DFT results

hybrid DFT (HSE06) gives V4MnAl (P4/mmm) a mean density of states in a window of roughly ±0.2 eV centred on EF of 0.649 states/eV per atom. hybrid DFT (HSE06) predicts that ZrNi5Al4 (P4/mmm) has a mean density of states in a window of roughly ±0.2 eV centred on EF of 0.452 states/eV per atom. HISS predicts that the (010) surface of Ir2NiCu2Al5 (Amm2) (4.2 Å film) has a mean density of states in a window of roughly ±0.2 eV centred on EF of 0.327 states/eV per atom. TM predicts that the (110) surface of MoGeSi (P4/mmm) (9.2 Å film) has a mean density of states in a window of roughly ±0.2 eV centred on EF of 0.514 states/eV per atom. hybrid DFT (HSE06) gives RhCu5Al6 (010) (Cmmm) (thickness t = 18.9 Å) a mean density of states in a window of roughly ±0.2 eV centred on EF of 0.185 states/eV per atom. rev-vdW-DF2 gives LaAlSi2 (11-20) (P-3m1) (thickness t = 6.2 Å) (remark: doubtful) a mean density of states in a window of roughly ±0.2 eV centred on EF of 0.279 states/eV per atom. DFT (PBEsol) predicts that VAu (010) (P21/m) (thickness t = 6.9 Å) has a mean density of states in a window of roughly ±0.2 eV centred on EF of 0.947 states/eV per atom. r²SCAN+SOC gives Mg2La3Ag (101) (P4/mmm) (thickness t = 11.0 Å) a mean density of states in a window of roughly ±0.2 eV centred on EF of 0.990 states/eV per atom. DFT (r2SCAN) predicts that TiZnBi (001) (I4/mmm) (thickness t = 13.7 Å) has a mean density of states in a window of roughly ±0.2 eV centred on EF of 0.567 states/eV per atom. DFT (PBEsol) gives a (100)-oriented surface of IrB (iridium monoboride) (Cmcm) (thickness t = 8.1 Å) a mean density of states in a window of roughly ±0.2 eV centred on EF of 0.372 states/eV per atom. DFT-LDA predicts that TiMnSb (010) (Pnma) (thickness t = 7.6 Å) (remark: doubtful) has a mean density of states in a window of roughly ±0.2 eV centred on EF of 0.731 states/eV per atom, a DOS spin polarization near EF of -53.33 % and a largest atomic spin magnetic moment of 3.845 μ_B. hybrid DFT (HSE06) predicts that La3Cu (100) (Imm2) (thickness t = 5.4 Å) (remark: doubtful) has a mean density of states in a window of roughly ±0.2 eV centred on EF of 1.028 states/eV per atom. DFT (r2SCAN) predicts that the (100) surface of MgRh2Zn2 (P4/mbm) (10.3 Å film) has a mean density of states in a window of roughly ±0.2 eV centred on EF of 0.410 states/eV per atom. rev-vdW-DF2 predicts that Pd3AuSn6 (11-20) (R-3m) (thickness t = 4.4 Å) has a mean density of states in a window of roughly ±0.2 eV centred on EF of 0.528 states/eV per atom. DFT (PBEsol) predicts that CoCu2Al3 (11-20) (P3m1) (thickness t = 8.2 Å) has a mean density of states in a window of roughly ±0.2 eV centred on EF of 0.589 states/eV per atom, a DOS spin polarization near EF of -19.86 % and a largest atomic spin magnetic moment of 0.957 μ_B. DFT (PBEsol) predicts that a (100) film of Y2GaSi2 (about 8 Å thick (on the ordered crystal's own axes), with La for the outermost Y) has a mean density of states in a window of roughly ±0.2 eV centred on EF of 0.707 states/eV per atom.